Simulation summary

K<sub>2</sub>AgAuS<sub>2</sub> (P-6m2, no. 187) by MACE-MPA-0 (machine-learned potential) → average volume per atom 26.2 Å³ per atom